formula & space group & method & result \\
\hline
strontium hydroxide iodide & Pnma, no. 62 & DFT-r2SCAN & one-dimensional r.m.s. amplitude of vibration of strontium atoms at 298 K 0.134 Å; one-dimensional r.m.s. amplitude of vibration of oxygen atoms at 298 K 0.130 Å; one-dimensional r.m.s. amplitude of vibration of hydrogen atoms at 298 K 0.221 Å; one-dimensional r.m.s. amplitude of vibration of iodine atoms at 298 K 0.141 Å \\
Cu2HgSnTeS3 & Cm, no. 8 & DFT-r2SCAN & one-dimensional r.m.s. amplitude of vibration of copper atoms at 298 K 0.139 Å; one-dimensional r.m.s. amplitude of vibration of mercury atoms at 298 K 0.153 Å; one-dimensional r.m.s. amplitude of vibration of tin atoms at 298 K 0.103 Å; one-dimensional r.m.s. amplitude of vibration of tellurium atoms at 298 K 0.109 Å; one-dimensional r.m.s. amplitude of vibration of sulfur atoms at 298 K 0.109 Å \\
cadmium monoxide & Fm-3m, no. 225 & DFT-r2SCAN & one-dimensional r.m.s. amplitude of vibration of cadmium atoms at 298 K 0.077 Å; one-dimensional r.m.s. amplitude of vibration of oxygen atoms at 298 K 0.088 Å \\
AgInSiSe4 & I-4, no. 82 & r2SCAN+rVV10 & one-dimensional r.m.s. amplitude of vibration of silver atoms at 298 K 0.156 Å; one-dimensional r.m.s. amplitude of vibration of indium atoms at 298 K 0.118 Å; one-dimensional r.m.s. amplitude of vibration of silicon atoms at 298 K 0.101 Å; one-dimensional r.m.s. amplitude of vibration of selenium atoms at 298 K 0.113 Å \\
Nd3Au3Sb4 & I-43d, no. 220 & r2SCAN+rVV10 & one-dimensional r.m.s. amplitude of vibration of neodymium atoms at 298 K 0.088 Å; one-dimensional r.m.s. amplitude of vibration of gold atoms at 298 K 0.093 Å; one-dimensional r.m.s. amplitude of vibration of antimony atoms at 298 K 0.082 Å \\
RbAuS & Cmcm, no. 63 & r2SCAN+rVV10 & one-dimensional r.m.s. amplitude of vibration of rubidium atoms at 298 K 0.168 Å; one-dimensional r.m.s. amplitude of vibration of gold atoms at 298 K 0.150 Å; one-dimensional r.m.s. amplitude of vibration of sulfur atoms at 298 K 0.164 Å \\
MgV2O5 & Cmcm & r2SCAN+U & one-dimensional r.m.s. amplitude of vibration of magnesium atoms at 298 K 0.086 Å; one-dimensional r.m.s. amplitude of vibration of vanadium atoms at 298 K 0.070 Å; one-dimensional r.m.s. amplitude of vibration of oxygen atoms at 298 K 0.101 Å \\
SrCa3Cu2O6 & Cm, no. 8 & DFT-r2SCAN & one-dimensional r.m.s. amplitude of vibration of strontium atoms at 298 K 0.069 Å; one-dimensional r.m.s. amplitude of vibration of calcium atoms at 298 K 0.077 Å; one-dimensional r.m.s. amplitude of vibration of copper atoms at 298 K 0.068 Å; one-dimensional r.m.s. amplitude of vibration of oxygen atoms at 298 K 0.084 Å \\